{"compound": "Au12Zn3Cu", "space_group": "Im-3m", "method": "PET-OMat-S (machine-learned potential)", "polycrystalline transverse sound velocity [km s⁻¹]": 1.084, "θD^el [K]": 142.7}
{"compound": "W2Cu3Pt9Ni2", "space_group": "Fmm2", "method": "MACE-MPA-0 (machine-learned potential)", "polycrystalline transverse sound velocity [km s⁻¹]": 2.174, "θD^el [K]": 298.9}
{"compound": "Co8Sn", "space_group": "I4/mmm", "method": "GGA-PBEsol", "polycrystalline transverse sound velocity [km s⁻¹]": 3.099, "θD^el [K]": 459.5}
{"compound": "AlGa3NPAs2", "space_group": "Cm", "method": "PET-MAD-S 1.6 (machine-learned potential)", "polycrystalline transverse sound velocity [km s⁻¹]": 3.364, "θD^el [K]": 418.8}
{"compound": "SrCaPd2Ag2", "space_group": "Imm2", "method": "r²SCAN", "polycrystalline transverse sound velocity [km s⁻¹]": 1.982, "θD^el [K]": 240.1}
{"compound": "Ir2RhAl4", "space_group": "P2/m", "method": "PET-MAD-S 1.6 (machine-learned potential)", "polycrystalline transverse sound velocity [km s⁻¹]": 2.793, "θD^el [K]": 378.8}
{"compound": "CsKCdPbO4", "space_group": "P2/m", "method": "MACE-MPA-0 (machine-learned potential)", "polycrystalline transverse sound velocity [km s⁻¹]": 2.059, "θD^el [K]": 263.3}
{"compound": "Ba2CaAg2S4", "space_group": "C2/m", "method": "GGA-PBEsol", "polycrystalline transverse sound velocity [km s⁻¹]": 2.331, "θD^el [K]": 270.1}
{"compound": "MnFe2ZnN", "space_group": "P4/mmm", "method": "r²SCAN", "polycrystalline transverse sound velocity [km s⁻¹]": 2.933, "θD^el [K]": 435.5}
{"compound": "Nb4VMo3Cr16", "space_group": "P-43m", "method": "PET-OMat-S (machine-learned potential)", "polycrystalline transverse sound velocity [km s⁻¹]": 2.506, "θD^el [K]": 354.5}
{"compound": "Hf4Ta4Ga3Si", "space_group": "P2", "method": "r²SCAN", "polycrystalline transverse sound velocity [km s⁻¹]": 2.943, "θD^el [K]": 371.8}
{"compound": "LaYSc2Zn2In2", "space_group": "P-4m2", "method": "HISS", "polycrystalline transverse sound velocity [km s⁻¹]": 2.397, "θD^el [K]": 275.0}
{"compound": "Ag3Br4Cl", "space_group": "Cm", "method": "PET-OMat-S (machine-learned potential)", "polycrystalline transverse sound velocity [km s⁻¹]": 1.109, "θD^el [K]": 118.3}
{"compound": "Ca3PbGe2O8", "space_group": "C2", "method": "HSE", "polycrystalline transverse sound velocity [km s⁻¹]": 2.678, "θD^el [K]": 365.9}
{"compound": "Ga2SSe2", "space_group": "Cm", "method": "GGA-PBEsol", "polycrystalline transverse sound velocity [km s⁻¹]": 2.123, "θD^el [K]": 244.8}
{"compound": "Ca3Hf2TiIr3Ga3", "space_group": "Imm2", "method": "GGA-PBEsol", "polycrystalline transverse sound velocity [km s⁻¹]": 2.281, "θD^el [K]": 295.7}
{"compound": "Hf4Ti2SiGe3", "space_group": "Cm", "method": "MACE-MPA-0 (machine-learned potential)", "polycrystalline transverse sound velocity [km s⁻¹]": 2.631, "θD^el [K]": 333.6}
{"compound": "ZnCd5S5Se", "space_group": "P2", "method": "r²SCAN", "polycrystalline transverse sound velocity [km s⁻¹]": 1.969, "θD^el [K]": 226.3}
{"compound": "Co3PdZr2Si4", "space_group": "C222", "method": "r²SCAN", "polycrystalline transverse sound velocity [km s⁻¹]": 3.905, "θD^el [K]": 538.2}
{"compound": "MnAg3Pt5", "space_group": "Imm2", "method": "PET-OMat-S (machine-learned potential)", "polycrystalline transverse sound velocity [km s⁻¹]": 1.788, "θD^el [K]": 237.5}
{"compound": "Co3PtCu8Al2", "space_group": "Pm", "method": "MACE-MPA-0 (machine-learned potential)", "polycrystalline transverse sound velocity [km s⁻¹]": 2.548, "θD^el [K]": 366.1}
{"compound": "La2Au2CuPt3", "space_group": "Cm", "method": "PET-MAD-S 1.6 (machine-learned potential)", "polycrystalline transverse sound velocity [km s⁻¹]": 1.400, "θD^el [K]": 172.1}
{"compound": "MgZnLa2Sn2", "space_group": "Immm", "method": "r²SCAN", "polycrystalline transverse sound velocity [km s⁻¹]": 2.361, "θD^el [K]": 257.9}
{"compound": "CaCuPd3Zn2", "space_group": "Fmm2", "method": "PET-OMAD-S (machine-learned potential)", "polycrystalline transverse sound velocity [km s⁻¹]": 1.994, "θD^el [K]": 268.0}
{"compound": "BaSrW2O8", "space_group": "I-4", "method": "PET-OMat-S (machine-learned potential)", "polycrystalline transverse sound velocity [km s⁻¹]": 2.037, "θD^el [K]": 266.3}
{"compound": "YInIr2O7", "space_group": "Imma", "method": "SevenNet-l3i5 (machine-learned potential)", "polycrystalline transverse sound velocity [km s⁻¹]": 2.987, "θD^el [K]": 434.6}
{"compound": "Y6CoNiTe2", "space_group": "Pm", "method": "MACE-MPA-0 (machine-learned potential)", "polycrystalline transverse sound velocity [km s⁻¹]": 2.086, "θD^el [K]": 233.5}
{"compound": "Ru4Ni3PtAl8", "space_group": "I4/mmm", "method": "SevenNet-l3i5 (machine-learned potential)", "polycrystalline transverse sound velocity [km s⁻¹]": 2.663, "θD^el [K]": 378.5}
{"compound": "Nb2Zr2B3", "space_group": "C2/m", "method": "HSE", "polycrystalline transverse sound velocity [km s⁻¹]": 4.182, "θD^el [K]": 562.1}
{"compound": "HfTa4C3N", "space_group": "Cm", "method": "PET-OMAD-S (machine-learned potential)", "polycrystalline transverse sound velocity [km s⁻¹]": 2.996, "θD^el [K]": 433.2}
{"compound": "Ba2HgAsP", "space_group": "Cmc21", "method": "MACE-MPA-0 (machine-learned potential)", "polycrystalline transverse sound velocity [km s⁻¹]": 1.721, "θD^el [K]": 179.1}
{"compound": "Ta2Ti4SnPb", "space_group": "C2", "method": "SevenNet-0 (machine-learned potential)", "polycrystalline transverse sound velocity [km s⁻¹]": 1.758, "θD^el [K]": 223.4}